Calculated properties

When a neutral Al-on-Cu antisite (site 1 of 2) in Cu3AlS4 (space group I-42m) (40-atom cell, from the pure elements) is calculated with HSE06 (remark: doubtful: it includes the strain energy of another functional's geometry), the formation energy E_f is -3.49 eV.
When a neutral vacant Se site (Va_Se) in a sheet of TeSe2 (Se-rich environment, 36 atoms per supercell) is calculated with PBEsol, the formation energy E_f is 0.75 eV.
When a neutral native Cs interstitial (Cs_i) in Cs2Y2S3Te (space group P3m1, #156) (32-atom supercell, elemental reference states) is calculated with SG4, the formation energy E_f is 3.01 eV.
When a neutral vacant Al site (Va_Al) (4-fold site) in barium magnesium aluminum germanide (Ba2MgAl3Ge4) (space group P-4m2, #115) (30-atom supercell, elemental reference states) is calculated with LDA (remark: doubtful: it includes the strain energy of another functional's geometry), the formation energy E_f is 0.00 eV.